Calculated properties

According to optB88-vdW//rev-vdW-DF2, the reaction Al(N(CH3)2)Cl* → Al(N(CH3)2)* + Cl* on Al/Co-terminated CoAl(110) (remark: the same calculation in rev-vdW-DF2 missed its lab check) has an activation barrier from the adsorbed reactant of 0.56 eV.

According to r2SCAN+rVV10//rev-vdW-DF2, the surface reaction CH3F_ads → CH3_ads + F_ads on single-crystal Mo(321) (remark: the same calculation in rev-vdW-DF2 missed its lab check) has an activation barrier from the adsorbed reactant of 0.39 eV and an energy of the transition state relative to the gas-phase reactant of -0.24 eV.

According to optB88-vdW//rev-vdW-DF2, the reaction Ru(tmm)(CO)3* → Ru(CO)3* + tmm* on Ru(0001) precovered with 1.9 tmm per nm² (1.59 nm² cell, tmm: trimethylenemethane) (remark: the same calculation in rev-vdW-DF2 missed its lab check on clean surfaces' barriers; DFT didn't follow the whole path) has an activation barrier from the adsorbed reactant of 1.25 eV and an energy of the transition state relative to the gas-phase reactant of -1.77 eV.

At the optB88-vdW//rev-vdW-DF2 level, the surface reaction CH3CH(CH2)OH_ads → CH3C(CH2)OH_ads + H_ads on single-crystal Rh(111) (remark: the same calculation in rev-vdW-DF2 missed its lab check) shows an activation barrier from the adsorbed reactant of 0.72 eV.

According to r2SCAN+rVV10//rev-vdW-DF2, the reaction TiF4* → TiF3* + F* on Al-terminated γ-TiAl(110) (remark: the same calculation in rev-vdW-DF2 missed its lab check; the slab's lower magnetic state isn't used) has an activation barrier from the adsorbed reactant of 1.24 eV and an energy of the transition state relative to the gas-phase reactant of -1.65 eV.

According to rev-vdW-DF2, the reaction Ti(cyclo[CCHCHCHCH])(N(CH3)2)3* → Ti(N(CH3)2)3* + cyclo[CCHCHCHCH]* on Al-terminated Al3Ti(110) (remark: this method missed its lab check; the barrier may be too low, as DFT didn't follow the whole path) has an activation barrier from the adsorbed reactant of 0.55 eV.

According to r2SCAN+rVV10//rev-vdW-DF2, the loss of one H atom from adsorbed (CH3)2NNH2 to the Ir(111) surface, leaving CH3N(CH2)NH2* and H*, at a fluorine precoverage of 11.6 atoms per nm² (1.03 nm² cell) (remark: the same calculation in rev-vdW-DF2 missed its lab check on clean surfaces' barriers) has an activation barrier from the adsorbed reactant of 0.32 eV and an energy of the transition state less that on the clean surface, both relative to the gas of -2.73 eV.

At the rev-vdW-DF2 level, dissociation of adsorbed CHOH into COH* and H* on Si-terminated C54 TiSi2(111) (remark: this method missed its lab check) shows an activation barrier from the adsorbed reactant of 0.72 eV.

According to rev-vdW-DF2, Mo–ligand bond scission in Mo((CH3)3CN)* forming Mo* and (CH3)3CN* on Mo3Si(110) with Si termination (remark: this method missed its lab check) has an activation barrier from the adsorbed reactant of 1.10 eV.

At the optB88-vdW//rev-vdW-DF2 level, SiCl4(a) → SiCl3(a) + Cl(a) on Si-terminated t-MoSi2(112) predosed to a coverage of 7.3 N atoms/nm² (1.24 nm² cell) (remark: the same calculation in rev-vdW-DF2 missed its lab check on clean surfaces' barriers; the surface itself rearranges; the layer has a lower arrangement that the search missed; may include a further rebuilding of the surface) shows an activation barrier from the adsorbed reactant of 0.71 eV.

At the r2SCAN+rVV10//rev-vdW-DF2 level, surface decomposition of AlF2I* to AlFI* + F* on the Al termination of Al3Ta(110) (remark: the same calculation in rev-vdW-DF2 missed its lab check; the top lies below the separated reactants or products) shows an activation barrier from the adsorbed reactant of 0.86 eV and an energy of the transition state relative to the gas-phase reactant of -1.92 eV.

According to r2SCAN+rVV10//rev-vdW-DF2, Al(acac)I* → Al(acac)* + I* on the Al/Ni-terminated NiAl(110) surface (acac: acetylacetonate) (remark: the same calculation in rev-vdW-DF2 missed its lab check; the saddle has no imaginary mode on a rigid slab; an earlier saddle may be higher) has an activation barrier from the adsorbed reactant of 0.16 eV.

At the optB88-vdW//rev-vdW-DF2 level, surface decomposition of CH3CH(CH3)NCHC* to CH3C(CH3)NCHC* + H* on the Si termination of CoSi2(111) (remark: the same calculation in rev-vdW-DF2 missed its lab check) shows an activation barrier from the adsorbed reactant of 1.32 eV.

According to RPBE//rev-vdW-DF2, SiH2CH2CHCH2* → CH2CHCH2* + SiH2* on Ni-terminated δ-Ni2Si(100) (lattice parameters b < a < c) has an activation barrier from the adsorbed reactant of 1.20 eV.

According to r2SCAN+rVV10//rev-vdW-DF2, HI* → H* + I* on Ru/Si-terminated CsCl-type RuSi(110) (remark: the same calculation in rev-vdW-DF2 missed its lab check; the saddle is mainly another motion than the bond's breaking) has an activation barrier from the adsorbed reactant of 0.06 eV and an energy of the transition state relative to the gas-phase reactant of -0.59 eV.